At the GGA-PBEsol level, antisite mixing between the sublattices of TiSi (Pnma) (degree of long-range order 0.75 on a scale from 0 (random) to 1 (ordered), ferromagnetic initial guess) (remark: the lattice partly rebuilt itself on relaxing; a cell changed shape, which a film might not allow; relaxed without spin) shows a closest Si···Si contact of 2.30 Å, a d_min(Si–Ti) of 2.37 Å and a closest Ti···Ti contact of 2.46 Å.